Formula, Space group, Method, Calculated electronic band gap [eV]
orthorhombic Cs2AsPS6, "Imm2, No. 44", MS2, 1.90